{"compound": "rhombohedral intermetallic Th3ScSn3Bi", "space_group": "R3m", "method": "DFT-r2SCAN", "magnetization M [Bohr magnetons per atom]": 0.00}
{"compound": "cubic Tc3Sb4As3", "space_group": "Im-3m", "method": "DFT-r2SCAN", "magnetization M [Bohr magnetons per atom]": 0.00}
{"compound": "tetragonal CaFe2Si2 (calcium iron silicide)", "space_group": "I4/mmm", "method": "DFT-PBEsol", "magnetization M [Bohr magnetons per atom]": 0.29}
{"compound": "TlFeSe2", "space_group": "C2/m", "method": "r²SCAN+rVV10", "magnetization M [Bohr magnetons per atom]": 0.00}